| Crystal | Space group | Case | Functional | Remark | Result |
|---|---|---|---|---|---|
| Sn3SSe5 | P3m1 | - | DFT-PBEsol | doubtful: it includes the strain energy of another functional's geometry | formation energy -0.32 eV/atom |
| Rb3K3Au2O2 | P-4m2, No. 115 | uniaxially strained by +2.4% along [110] | SevenNet-l3i5 (machine-learned potential) | - | strain energy per atom 1.332 meV/atom; longitudinal stress in uniaxial tension (+) or compression (−) 0.546 GPa |
| Sc5AlN6 | C2/m, No. 12 | - | DFT-PBE | - | cell volume per atom 11.0 Å^3/atom |
| TiSe2 | - | sheet | DFT-r2SCAN | - | lattice parameter a 3.557 Å; average distance from each atom to its closest neighbor 2.555 Å; thickness between the outermost atoms 3.039 Å |